- formation of MoH(CH₃O)Cl₄ from MoCl₄ and CH₃OH by gas-phase oxidative addition: ωB97X-D3(BJ) activation entropy at 298 K and 1 bar (from separated reactants, singlet path) -170.3 J/(mol K), zero-point contribution to the activation enthalpy (from separated reactants, singlet path) -5.8 kJ/mol
- gaseous MoCl4(PMe3)2, name: tetrachlorobis(trimethylphosphine)molybdenum: ωB97M-V//ωB97X-D3(BJ) change in the cation's energy on relaxing from the neutral's geometry -0.64 eV, change in the anion's energy on relaxing from the neutral's geometry -0.35 eV
- I⁻ production by DEA to gas-phase RuI(CO)₂ with Ru(CO)₂ as the neutral fragment: r2SCAN-D4//ωB97X-D3(BJ) (remark: not checked against measurements) thermochemical threshold energy at 0 K -0.05 eV
- interstitial H near the interface of Al2O3 on As-terminated In0.5Ga0.5As(001), 9.2 Å into the In0.5Ga0.5As from interface 1, the upper As-terminated (001) face of In0.5Ga0.5As against Al2O3, bonded to 1 As + 1 In at charge +1, bonded to 1 Ga at charge -1, Fermi level at the VBM of In0.5Ga0.5As, against H2 molecules: hybrid DFT (HSE06) (remark: one site in one model; not checked against measurements) formation energy (charge +1) 0.65 eV, formation energy (charge 0) 1.78 eV
- SiCl₃CH₂CHCH₂ adspecies on the Si termination of NiSi₂(111): RPBE//rev-vdW-DF2 (remark: the same calculation in rev-vdW-DF2 missed its lab check) adsorption energy (negative if bound) 0.02 eV, formation energy (against CH4(g), SiH4(g), HCl(g) and H2(g)) 1.15 eV
- 4H-SiC (P63mc), Ge on Si's site next to interstitial H, 4H polytype, charge +1, Cs symmetry, local vibrational mode: the highest of 2, mainly a stretch of C-H: PBEsol at r2SCAN's lattice harmonic wavenumber 2599 cm-1
- β-trisilicon tetranitride, C_Si-Ge_Si pair, charge -2, atom: C with 3 N at 1.48 to 1.51 Å and 1 Si at 1.94 Å, part of the defect: HSE06 ΔSCF on r2SCAN geometries (remark: such values missed their lab check) core-level C 1s binding-energy shift (relative to C on Si's site at charge 0) -4.78 eV
- low-density non-crystalline InGaZnO₄ (mass density 5.24 g/cm³), O atom (bonded to 2 In and 1 Ga; 2.69 Å from the defect) at an O vacancy holding two H (charge 0; as two H on metals; the missing O was bonded to 2 In and 1 Ga; nearest metals Ga at 1.8 Å, In at 2.3 Å, In at 2.4 Å, Ga at 3.2 Å and Ga at 3.4 Å): LAK on r2SCAN geometries (remark: such values missed their lab check; a learned potential made the glass) quadrupole coupling C_Q of ¹⁷O 3.58 MHz
- amorphous oxide of In and Ga in the atomic ratio 1:1, O atom (bonded to 3 In and 1 Ga; 3.82 Å from the defect) at interstitial H (charge +1; as a hydroxyl; nearest metals In at 2.6 Å, Ga at 2.8 Å, In at 2.8 Å, Ga at 3.0 Å and Ga at 3.0 Å): DFT (r2SCAN) (remark: such values missed their lab check; a learned potential made the glass; the sign means little, as η is near 1) quadrupole coupling C_Q of ¹⁷O 2.40 MHz, field-gradient asymmetry η 0.93
- gaseous ZnClI, name: chloroiodozinc: ωB97X-D3(BJ) Hirshfeld charge on the Zn atom 0.49 e, Hirshfeld charge on the Cl atom -0.29 e, Hirshfeld charge on the I atom -0.20 e
- wurtzite Al₀.₇₅Sc₀.₂₅N co-doped with Be on 4.17% of cation sites and O on 4.17% of anion sites, stress-free, one quasi-random Al34Sc12Be2N46O2 cell: hybrid DFT (HSE06) (remark: this method missed its lab check) theoretical band gap (counting any defect levels) 4.79 eV
- bare (0001)-oriented ruthenium surface, surface Ru atom (bonded to 9 Ru, and to 2 C and Ru of the adsorbate; 0.2 Å above the adsorbate-free surface's top heavy atom) beside reacted tricarbonyl(2,3-dimethylbutadiene)ruthenium (split into C8H10O2Ru (on Ru) and CO (on Ru)), coverage 0.99 per nm²: r2SCAN+rVV10 (remark: other products may be lower) shortest bond length Ru-Ru 2.64 Å, longest bond length Ru-Ru 2.78 Å, shortest bond length Ru-C (to the adsorbate) 2.18 Å, longest bond length Ru-C (to the adsorbate) 2.31 Å, bond length Ru-Ru (to the adsorbate) 3.18 Å
- β-ZrF4(100), reaction Zr* + 4 F* + NH3(g) → Zr vacancy + ZrF3(NH2)(g) + HF(g) at a top Zr atom (originally bonded to 6 F), 1.54 nm² cell: HSE06-D3(BJ)//r2SCAN+rVV10 (remark: r2SCAN+rVV10 missed its lab check on which materials etch) overall reaction energy per atom removed 4.28 eV
- an isolated pair of neutral Si and Pd atoms, lowest electronic state found, classical scattering by the repulsive part of the potential, by centre-of-mass energy: scalar-relativistic Hartree-Fock (remark: not checked against measurements) momentum-transfer cross section (at 100 eV) 3.62 Å², momentum-transfer cross section (at 300 eV) 2.28 Å², momentum-transfer cross section (at 1000 eV) 1.15 Å², momentum-transfer cross section (at 3000 eV) 0.553 Å²
- gaseous TaMeCl3, name: trichloro(methyl)tantalum: binary-encounter-Bethe (BEB) theory on Hartree-Fock orbitals with an ωB97M-V threshold (remark: not checked against measurements; Hartree-Fock's electronic state may differ from DFT's) total electron-impact ionization cross section at 8 eV 0.0691 Å², total electron-impact ionization cross section at 10 eV 0.303 Å², total electron-impact ionization cross section at 12 eV 0.509 Å², total electron-impact ionization cross section at 15 eV 1.82 Å², total electron-impact ionization cross section at 20 eV 5.86 Å², total electron-impact ionization cross section at 30 eV 11.1 Å²
- amorphous oxide of In and Ga in the atomic ratio 1:5, In atom (bonded to 5 O; to 6 O without the defect; 3.24 Å from the defect) at interstitial H (charge +1; as a hydroxyl; nearest metals Ga at 2.3 Å, Ga at 2.4 Å, Ga at 2.5 Å, In at 3.1 Å and In at 3.2 Å): DFT (r2SCAN) (remark: such values missed their lab check, which had only other elements; a learned potential made the glass) quadrupole coupling C_Q of ¹¹⁵In 328 MHz, field-gradient asymmetry η 0.60
- free pair of neutral fluorine and technetium atoms, lowest electronic state found, head-on collision, by centre-of-mass energy: scalar-relativistic LDA (remark: not checked against measurements) distance of closest approach (at 1000 eV) 0.457 Å, distance of closest approach (at 3000 eV) 0.2991 Å
- amorphous oxide of In and Ga in the atomic ratio 3:1, O atom (bonded to 4 In at 2.12 to 2.26 Å), defect-free, quenched sample 1: DFT (r2SCAN) (remark: such values missed their lab check; a learned potential made the glass) quadrupole coupling C_Q of ¹⁷O 0.91 MHz, field-gradient asymmetry η 0.54
- ZnO:Zr (P6₃mc) with [Zr] = 8.8×10²⁰ cm⁻³ (2.08% of Zn sites), periodic array of neutral dopants, at the undoped r2SCAN lattice, no spin-orbit coupling: DFT (r2SCAN) (remark: the same calculation in HSE06 missed its lab check) theoretical change in the band gap on doping (between the host-like band edges) -0.021 eV
- bare wurtzite ZnO(10-10), ordered monolayer of the thiol C8H18S (R-SH → RS* + H*, R = octyl, H* on a surface anion), 3.98 molecules per nm², 2 per cell: r2SCAN+rVV10 on rev-vdW-DF2 geometries (remark: this kind of calculation missed its lab check; such changes were mostly too negative) change in work function on coating (the step in the vacuum level, with no band bending) -0.68 eV
- Al self-diffusion along the Σ3 (111)[1-10] symmetric tilt grain boundary in fcc Al: DFT-PBEsol (remark: the same calculation in r2SCAN missed its lab check) formation energy of the Al vacancy 0.71 eV, formation energy of the Al self-interstitial 2.82 eV
- ligand substitution reaction [Ti(H₂O)₆]³⁺ + NH₃ → [Ti(NH₃)(H₂O)₅]³⁺ + H₂O in water: r2SCAN-D4/SMD//B3LYP-D4 with no outer waters (remark: the same calculation in ωB97M-V/SMD missed its lab check; the method's mean absolute error on like measurements is 8.8 log units) log10 of the binding constant at 25 °C 4.4
- CH₃CO + O → CH₂CO + OH reaction with all species adsorbed on Ir(211): r2SCAN+rVV10//rev-vdW-DF2 (remark: not checked against measurements) reaction energy (each species adsorbed separately) 0.32 eV
- cyclo[CH(SiI)CHCHCHCH]* → cyclo[CH(Si)CHCHCHCH]* + I* on Si-terminated tetragonal MoSi₂(112): rev-vdW-DF2 (remark: this method missed its lab check; close to its periodic image, so may depend on the cell's size; the saddle is mainly another motion than the bond's breaking) activation barrier from the adsorbed reactant 0.56 eV
- W (110), bare, reaction W-[C2H6Si]* + HfCl4 → W-HfCl3* + [C2H6Si]Cl* at a full inhibitor layer of dichlorodimethylsilane (bound by SiMe2Cl2 → SiC2H6* + 2 Cl*; 2.0 per nm²), 1.48 nm² cell: r2SCAN+rVV10 (remark: not checked against measurements) reaction energy (from the separated reactants to the adsorbed products) 0.75 eV
- amorphous HfO₂ with 6.7 OH/nm², reaction O-H* + HfCp(NMe2)3 → O-Hf(C5H5)(NMe2)2* + HNMe2 (HfCp(NMe2)3 = (cyclopentadienyl)tris(dimethylamido)hafnium) at a full inhibitor layer of benzenethiol (bound by PhSH + OH* → C6H5S* + H2O; 4.2 per nm²), 1.19 nm² cell: r2SCAN+rVV10 (remark: not checked against measurements; a higher saddle may lie on the way; a surface atom is drawn up, over an unknown barrier; an unconfirmed saddle; one patch of a glass that a learned potential made) transition-state energy (relative to the separated reactants) 2.44 eV, activation barrier (from the adsorbed state) 3.26 eV, shift of the transition-state energy by the inhibitor (inhibited less uninhibited surface, each at its best site) 4.17 eV
- interstitial oxygen at the 48.9° (1 4̄ 0)/(1̄0 2̄ 7) asymmetric Σ51 grain boundary in bcc Mo, site ranked 89 of 121 from the most stable by a learned potential, 0.81 solute atoms per nm²: DFT (r2SCAN) shortest O-Mo distance 1.93 Å, Bader charge of the O solute -1.24 e, Voronoi volume of the O solute 11.9 Å³
- V_O in a TaN(001)/a-Al₂O₃/TaN(001) stack, 1.9 Å from the electrode's outer plane at interface 1, at a site bonded to 2 Al + 1 Ta, 8.0×10¹³ per cm²: DFT (r2SCAN) (remark: one site in one model; unstable Bader basins) number of Bader electrons that the electrode gains from the defect 0.73
- subsurface interstitial B under the ferromagnetic Co(0001) surface, 2.1 B atoms/nm², most stable site up to 2.15 Å deep: BEEF-vdW on rescaled rev-vdW-DF2 geometries (remark: the same calculation in rev-vdW-DF2 missed its lab check on pure metals) absorption energy (B taken from gaseous BH3 minus 3/2 H2, negative if exothermic) -0.27 eV, energy relative to B on the surface -0.18 eV
- reaction Ta(N(CH3)2)5* → Ta(CH3NCH2)(N(CH3)2)4* + H* on Al-terminated Al3Ta(110): harmonic transition-state theory on rev-vdW-DF2 (remark: this method missed its lab check on barriers; the barrier may be too low, as DFT didn't follow the whole path) log10 of the forward rate constant in s⁻¹ (200 °C) 1.8, log10 of the forward rate constant in s⁻¹ (300 °C) 3.8, log10 of the forward rate constant in s⁻¹ (400 °C) 5.2, log10 of the backward rate constant in s⁻¹ (300 °C, per site at unit coverages) 4.6, log10 of the reaction probability per collision from the gas (300 °C) -7.4
- GaMe3 adsorbed on bare α-MoO3(010), coverage 0.77 per nm², reacted: split into GaCH3 (on O) and C2H6 (unbound), 2 Ga-C bonds opened and 1 C-C bond formed: rev-vdW-DF2//r2SCAN+rVV10 (remark: not checked against measurements; electrons probably enter the slab's conduction band, so it's sensitive to the cell and method; other products may be lower) reactive adsorption energy from the gas (negative if exothermic) -2.07 eV
- polar orthorhombic (Pca21) HfO2 with Y on 12.5% of the cation sites and Nb on 12.5% of the cation sites, stress-free, one quasi-random Hf24Y4Nb4O64 cell: r2SCAN+rVV10 (remark: not checked against measurements) theoretical band gap (counting any defect levels) 3.45 eV